Computed values

With r²SCAN+rVV10, we obtain for the etch step (*N)2(*NH)SiH + HF(g) → (*N)2(*NH)SiF + H2(g) (HF replacing H) on β-Si3N4(0001) slab capped with 6.0 NH2/nm² and 6.0 NH/nm² (lateral cell size: 1.50 nm²) (remark: charges from the smooth valence density) a transition-state Bader charge q of the reacting silicon atom of 3.07 e and a transition-state Bader charge q of the reacting fluorine atom of -0.80 e.